- ZnSiCS in P3m1: DFT (PBEsol) static dielectric constant κ 11.0
- cesium gold hydride Cs₂AuH₅ in I4mm, No. 107: DFT (PBEsol) (remark: doubtful) static dielectric constant κ 6.3
- Cu₂MgSiS₂Te₂ in Fmm2, No. 42: DFT (PBEsol) (remark: doubtful) static dielectric constant κ 11.9
- cadmium zinc sulfide Cd₄Zn₃S₇ in Imm2, No. 44: DFT (PBEsol) (remark: doubtful) static dielectric constant κ 9.6
- Be4SeO7 in R3: DFT (PBEsol) static dielectric constant κ 14.1
- SrO3 in Aea2: DFT (PBEsol) static dielectric constant κ 10.1
- BaRa3F8 in Pm-3m: r2SCAN+D3(BJ) static dielectric constant κ 7.6
- PtK₂I₂Br₂ in Cmmm, No. 65: DFT (PBEsol) (remark: doubtful) static dielectric constant κ 6.6